Computed values

| crystal | space group | system | functional | average DOS within approximately ±0.2 eV of the Fermi level [states/eV per atom] |
|---|---|---|---|---|
| Mg3AuAg2 | P4/mmm | - | HSE06 | 0.238 |
| MgAgCu | P4/nmm | - | HSE06 | 0.256 |
| MgRu2Al3 | - | (110) film, with a thickness of about 9 Å, orientation given in the ordered crystal's own axes | rMS-RPBEl | 0.484 |
| RhPd (11-20) surface | P3m1 | film thickness 5.4 Å | r2SCAN+SOC | 1.690 |